Compound	System	Theory	Remark	Reaction energy (each species adsorbed separately) [eV]
elementary step *PO → *O + *P on Ru(0001)	-	optB88-vdW//rev-vdW-DF2	not checked against measurements	-0.81
elementary step *PO → *O + *P on Ir(211)	-	RPBE//rev-vdW-DF2	not checked against measurements	-0.31
reaction RhCp(CO)* → Rh(CO)* + (Cp)* on Al/Rh-terminated RhAl(110)	-	optB88-vdW//rev-vdW-DF2	this method puts whole depositions too far uphill	0.64
reaction Ru(tmm)* → Ru* + tmm* on Ru/Si-terminated CsCl-type RuSi(110)	tmm: trimethylenemethane	rev-vdW-DF2	this method puts whole depositions too far uphill	0.86